DFT results

* gallium zinc oxide (amorphous, 1 Ga per 5 Zn), Zn atom (neighbours O at 1.94, 1.98 and 2.05 Å; H at 1.66 Å; nearest metal Zn at 2.84 Å; 1.66 Å from the defect) at an O vacancy holding two H (charge 0; as two H on metals; the missing O was bonded to 2 Ga and 1 Zn; nearest metals Ga at 1.8 Å, Zn at 2.0 Å, Ga at 2.8 Å, Zn at 3.2 Å and Zn at 3.3 Å): r2SCAN (remark: such values missed their lab check; a learned potential made the glass; includes a lasting rearrangement of the glass) ⁶⁷Zn quadrupole coupling constant (C_Q) 14.9 MHz, EFG tensor asymmetry 0.27
* gallium zinc oxide (amorphous, 1 Ga per 2 Zn), Zn atom (bonded to 4 O; 3.33 Å from the defect) at an O vacancy (charge +2; the missing O was bonded to 3 Zn; nearest metals Zn at 2.1 Å, Zn at 2.7 Å, Zn at 2.7 Å, Ga at 3.2 Å and Zn at 3.3 Å): r2SCAN (remark: such values missed their lab check; a learned potential made the glass; includes a lasting rearrangement of the glass) ⁶⁷Zn quadrupole coupling constant (C_Q) 21.0 MHz, EFG tensor asymmetry 0.73
* indium zinc oxide (amorphous, 1 In per 2 Zn), Zn atom (bonded to 4 O; 3.25 Å from the defect) at an O vacancy (charge 0; the missing O was bonded to 2 In and 1 Zn; nearest metals In at 1.6 Å, Zn at 1.6 Å, In at 2.1 Å, Zn at 2.9 Å and Zn at 3.2 Å): HSE06 on r2SCAN geometries (remark: such values missed their lab check; a learned potential made the glass) ⁶⁷Zn quadrupole coupling constant (C_Q) -21.8 MHz
* indium zinc oxide (amorphous, 1 In per 5 Zn), Zn atom (bonded to 3 O; to 4 O without the defect; 1.87 Å from the defect) at an O vacancy holding one H (charge -1; as H on metal; the missing O was bonded to 1 In and 3 Zn; nearest metals Zn at 1.6 Å, Zn at 1.9 Å, In at 2.1 Å, Zn at 2.5 Å and Zn at 3.1 Å): r2SCAN (remark: such values missed their lab check; a learned potential made the glass; it may ionize in a larger cell; metals trap two of the electrons, and in HSE06 such forms are almost never as stable as charge +1; the sign means little, as η is near 1) ⁶⁷Zn quadrupole coupling constant (C_Q) -25.5 MHz, EFG tensor asymmetry 0.94